First-principles data

Task: estimate the PBEsol result for the band of the Al-F stretch of F bonded to Al (the higher in wavenumber of 2 such; one mode per cell) on a-Al2O3 (7.2 F/nm²) (simulation cell of 1.1 nm²) (remark: not checked against measurements; one small patch, and a learned potential made the glass).
Answer: infrared band strength per cell for out-of-plane polarisation 22 km/mol